Simulation summary

| Formula | Case | Theory | Result |
|---|---|---|---|
| cubic CaF2 | Cl_{i} defect | r2SCAN | Cl–F nearest-neighbour bond length for charge +1 1.78 Å; Cl–Ca nearest-neighbour bond length for charge -1 2.55 Å |
| α-AlF3 | Cl_{i} defect | HSE06 | Cl–F nearest-neighbour bond length for charge +1 1.85 Å; Cl–F nearest-neighbour bond length for charge 0 2.26 Å |
| rutile MgF2 | Cl_{F} defect | r2SCAN | Cl–F nearest-neighbour bond length for charge +2 1.65 Å; distance of the Cl atom from the lattice site, charge +2 0.86 Å; Cl–Mg nearest-neighbour bond length for charge +1 2.35 Å; distance of the Cl atom from the lattice site, charge +1 0.09 Å |